TiPt3 (I4/mmm, tetragonal), (100) surface plane, film thickness 7.8 Å; r²SCAN; mean NN distance: 2.648 Å; slab thickness between the outermost nuclei: 5.896 Å; closest atom–atom distance: 2.597 Å
BaIr2Sn2 (P4/nmm, tetragonal), (100) surface plane, film thickness 9.1 Å; r²SCAN; mean NN distance: 2.747 Å; slab thickness between the outermost nuclei: 7.278 Å; closest atom–atom distance: 2.581 Å
PoSbBr (P3m1, trigonal), sheet, thickness 1 layer; r2SCAN+D3(BJ); mean NN distance: 3.030 Å; vertical distance between the top and bottom atoms: 3.558 Å; length of lattice vector a: 4.257 Å
ordered PtSe1.5Te0.5 (P21/m, monoclinic), sheet, thickness 1 layer; r2SCAN+D3(BJ); mean NN distance: 2.533 Å; vertical distance between the top and bottom atoms: 8.600 Å; length of lattice vector a: 3.771 Å; length of lattice vector b: 6.527 Å
CdZnSSe (Pm, monoclinic), (010) surface plane, film thickness 10.1 Å; r²SCAN; mean NN distance: 2.391 Å; slab thickness between the outermost nuclei: 8.397 Å; closest atom–atom distance: 2.249 Å
Li2CaGe (Fm-3m, cubic), (110) surface plane, film thickness 11.6 Å; r²SCAN; mean NN distance: 2.716 Å; slab thickness between the outermost nuclei: 10.87 Å; closest atom–atom distance: 2.493 Å
Fe3AlGe (R-3m, rhombohedral), (10-11) surface plane, film thickness 12.6 Å; GGA-PBEsol; mean NN distance: 2.410 Å; slab thickness between the outermost nuclei: 11.65 Å; closest atom–atom distance: 2.348 Å
MnPt7Si2 (I4/mmm, tetragonal), (100) surface plane, film thickness 7.9 Å; r²SCAN (remark: not the ground state); mean NN distance: 2.466 Å; slab thickness between the outermost nuclei: 5.976 Å; closest atom–atom distance: 2.346 Å
CuInTe2 (Pmn21), (100) surface, 4.4 Å film; r²SCAN; mean NN distance: 2.568 Å; slab thickness between the outermost nuclei: 2.759 Å; closest atom–atom distance: 2.510 Å
TiAuAl, (11-20) film, approximately 11 Å thick, with In on the outermost Al sites; GGA-PBEsol; mean NN distance: 2.645 Å; vertical distance between the top and bottom atoms: 9.646 Å; nearest-neighbor distance between a substituted site and the rest of the film: 2.763 Å
NiIn3 (P42/mnm, tetragonal), (100) surface plane, film thickness 10.1 Å; GGA-PBEsol; mean NN distance: 2.606 Å; slab thickness between the outermost nuclei: 8.468 Å; closest atom–atom distance: 2.452 Å
ScAgF4 (P21/c, monoclinic), (010) surface plane, film thickness 5.2 Å; GGA-PBEsol; mean NN distance: 2.024 Å; slab thickness between the outermost nuclei: 4.038 Å; closest atom–atom distance: 1.951 Å
YScPd2 (P4/mmm, tetragonal), (110) surface plane, film thickness 9.5 Å; r²SCAN; mean NN distance: 2.781 Å; slab thickness between the outermost nuclei: 7.455 Å; closest atom–atom distance: 2.697 Å
BaAg2Zn2 (I4/mmm, tetragonal), (100) surface plane, film thickness 9.4 Å; r²SCAN; mean NN distance: 2.756 Å; slab thickness between the outermost nuclei: 7.155 Å; closest atom–atom distance: 2.496 Å
L21 Rh2CuSn, (110) surface plane, film thickness 8.7 Å; r²SCAN; mean NN distance: 2.627 Å; slab thickness between the outermost nuclei: 6.748 Å; closest atom–atom distance: 2.599 Å
TaWSe4 (Pmma, orthorhombic), sheet, thickness 1 layer; r2SCAN+rVV10; mean NN distance: 2.547 Å; vertical distance between the top and bottom atoms: 3.364 Å; length of lattice vector a: 3.385 Å; length of lattice vector b: 5.868 Å